According to HSE06, the (010) face of Pt6Cu5Al (space group #65) (11.7 Å film) has a theoretical band gap of 0.00 eV.

According to HSE06, the In_Al defect (site 2 of 3) in RuCo2Ni3Al6 (space group #10) (8.33% In) has a density of states within about 0.4 eV of the Fermi level of 0.253 states/eV per atom, a spin polarisation near the Fermi level of -1.38 % and a largest spin moment on one atom of 1.437 μB.

At the HISS level, the (110) surface of Hf3Zr2CN4 (space group I4mm) (9.1 Å film) shows a theoretical band gap of 0.00 eV.

According to r2SCAN+D3(BJ), the neutral Vac_Te defect (site 2 of 2) in ordered WS1.5Te0.5 (space group #156) (36-atom cell, from the pure elements) has a defect formation energy of 1.49 eV.

At the LDA level, ScBiSe (space group #129) shows a density of states within about 0.2 eV of the Fermi level of 0.508 states/eV per atom.

According to MGGAC, the (100) face of ZrIrPtZn (space group #119) (6.1 Å film) has a density of states within about 0.2 eV of the Fermi level of 0.819 states/eV per atom.

At the HSE06 level, the Se_Te defect in NiTe (space group #160) (1 in 15) shows a density of states within about 0.4 eV of the Fermi level of 0.348 states/eV per atom.

At the GAM level, Fe6CoNi (space group #123) shows a density of states within about 0.4 eV of the Fermi level of 0.665 states/eV per atom, a spin polarisation near the Fermi level of -59.20 %, a largest spin moment on one atom of 2.800 μB, a magnetocrystalline anisotropy (positive for an easy axis) of -0.008 meV/atom, a magnetocrystalline anisotropy per volume (positive for an easy axis) of -0.112 MJ/m³ and an orbital moment of the most magnetic element of 0.051 μB.

According to r2SCAN, Ni3InSnSe2 (space group #166) has a lattice constant a of 5.441 Å and a lattice constant c of 13.98 Å.

According to HISS, ordered Hf0.5Ti1.5Mn (space group #123) has a theoretical band gap of 0.00 eV.

At the PET-OMat-S (machine-learned potential) level, In2Ga3Al2P7 (space group R3m) shows an elastic constant C44 of 36.66 GPa, a Poisson's ratio (Hill average) of 0.258 and a Vickers hardness (empirical estimate) of 6.255 GPa.

According to PET-OMat-S (machine-learned potential), Fe5PtPd4 (space group #123) has an energy of formation of -0.10 eV per atom.

According to PBEsol+DMFT, the (100) surface of SrRh2Zn2 (space group I4/mmm) (8.5 Å film) has a theoretical band gap of 0.00 eV.

At the HSE06 level, the (10-11) face of CaO (space group #194) (8.3 Å film) shows a mean distance to the nearest neighbour of 2.210 Å, a distance between the film's outermost nuclei of 7.197 Å and a shortest distance between two atoms of 2.144 Å.

According to r2SCAN, the Sb_Se defect in TiSn3S6Se2 (space group #5) (1 in 4) has a substitution energy of 1.65 eV.

According to HSE06, a neutral Cd-on-Zn antisite in Mg4CdZnO6 (space group C2/m) (48-atom cell, from the pure elements) (remark: doubtful: it includes the strain energy of another functional's geometry) has a defect formation energy of 0.98 eV.

At the r2SCAN level, the neutral Vac_In defect in InGaBP3 (space group #8) (36-atom cell, from the pure elements) shows a defect formation energy of 3.15 eV.

According to HLE17, the Br_O defect in pyrite-type RuO2 (1 in 16) has a density of states within about 0.4 eV of the Fermi level of 0.571 states/eV per atom.

According to PBEsol, Sn3Te2S2 (space group P-1) has a lattice constant a of 4.033 Å, a lattice constant b of 6.826 Å, a lattice constant c of 7.831 Å, a density of 5.650 g/cm³, a mean distance to the nearest neighbour of 2.767 Å and a mean distance from Te to its 5 nearest neighbours of 3.100 Å.

According to PBEsol, Rb2ZrBr3Cl3 (space group #42) (remark: doubtful) has a hole mass (harmonic mean over directions) of 0.995 m_e.

According to SevenNet-l3i5+D3(BJ) (machine-learned potential), Ba2Sr3Au2O8 (space group Fmm2) has a volume of 16.3 Å³ per atom.

According to r2SCAN+rVV10, the Ag_Mg defect in wurtzite-derived Mg2PN3 (1 in 16) has a net spin moment of the cell of 1 μB and a largest spin moment on one atom of 0.263 μB.

At the PET-MAD-S 1.6 (machine-learned potential) level, TiTa2W4 (space group #12) (remark: without LO-TO splitting) shows a top optical phonon of 231 cm⁻¹.

At the PET-MAD-S 1.6 (machine-learned potential) level, the neutral Mg_Ge defect in cubic Mg2Ge (24-atom cell, Ge-rich) shows a defect formation energy of 3.99 eV.